DFT results

Calculations on rock salt LaP (Fm-3m) with PBEsol yield a ρ of 5.284 g/cc, an average distance from each atom to its closest neighbor of 2.989 Å, a lattice constant a of 5.977 Å and an average P-site bond length (6 nearest neighbors) of 2.989 Å. Experimentally, it has a density of 5.22 g/cm³ and a = 6.01 Å (rock-salt). With PBE, we obtain for GeSiO4 (Cm) (Cm order with 25% unlike pairs) a ρ of 2.394 g/cc, an average distance from each atom to its closest neighbor of 1.693 Å, a lattice constant a of 10.28 Å, a b-axis length of 10.20 Å, a length of lattice vector c of 9.920 Å and a cell angle beta (conventional cell) of 118.5 degrees. Calculations on BiF3 (P63/mmc) with PBEsol yield a ρ of 8.636 g/cc, a lattice constant a of 4.067 Å and a length of lattice vector c of 7.142 Å. Experiment gives BiF3 (phase not stated) a density of 8.3 g/cm³. Calculations on MnMoGa2 (P21/m) with PBE yield a ρ of 8.220 g/cc, an average distance from each atom to its closest neighbor of 2.586 Å, a lattice constant a of 5.627 Å, a b-axis length of 3.516 Å, a length of lattice vector c of 6.411 Å and a cell angle beta (conventional cell) of 112.4 degrees. With PBE+D3(BJ), we obtain for NbReS4 (P-3m1) a ρ of 6.298 g/cc, an average distance from each atom to its closest neighbor of 2.422 Å, a lattice constant a of 3.263 Å, a length of lattice vector c of 23.29 Å and an average Nb-site bond length (6 nearest neighbors) of 2.455 Å. With rVV10, we obtain for PdSe2 (P63/mmc) a ρ of 6.687 g/cc, an average distance from each atom to its closest neighbor of 2.603 Å, a lattice constant a of 3.686 Å, a length of lattice vector c of 11.16 Å and a d_min(Pd–any atom) of 2.603 Å. As measured, PdSe2 (distorted pyrite-type orthorhombic, Pbca) has a density of 6.77 g/cm³. Calculations on Cu2Cd2N (P4/mmm) with PBE yield a ρ of 7.482 g/cc, an average distance from each atom to its closest neighbor of 2.257 Å, a lattice constant a of 3.908 Å, a length of lattice vector c of 5.317 Å and an average Cu-site bond length (2 nearest neighbors) of 1.954 Å. With PBE, we obtain for HfTi2Si2 (I4/mmm) a ρ of 6.629 g/cc, an average distance from each atom to its closest neighbor of 2.527 Å, a lattice constant a of 3.793 Å, a length of lattice vector c of 11.51 Å and an average Ti-site bond length (4 nearest neighbors) of 2.567 Å. With LDA, we obtain for SnS2 (I-42d) a ρ of 4.026 g/cc, an average distance from each atom to its closest neighbor of 2.402 Å, a lattice constant a of 5.372 Å, a length of lattice vector c of 10.45 Å and an average Sn-site bond length (4 nearest neighbors) of 2.402 Å. Measurements on SnS2 (hexagonal, P-3m1) find a density of 4.51 g/cm³. Calculations on SnCSiO6 (P2) with PBE yield a ρ of 3.519 g/cc, an average distance from each atom to its closest neighbor of 1.531 Å, a lattice constant a of 4.800 Å, a b-axis length of 5.512 Å, a length of lattice vector c of 5.072 Å and a cell angle beta (conventional cell) of 116.4 degrees. With r²SCAN, we obtain for 6H-GeC (initial space group P63mc) a ρ of 5.902 g/cc, an average distance from each atom to its closest neighbor of 1.976 Å, a lattice constant a of 3.226 Å, a length of lattice vector c of 15.85 Å and a d_min(Ge–any atom) of 1.976 Å. With PBEsol, we obtain for Cs2LiIrC6N6 (Fm-3m) ((001)-plane biaxial strain: +1.2%) a ρ of 3.325 g/cc, an average distance from each atom to its closest neighbor of 1.616 Å, a shortest bond length from C to its first coordination sphere of 1.172 Å, a distance from C to its farthest first-shell neighbor of 1.174 Å and an out-of-plane strain normal to (001) of -0.644 %.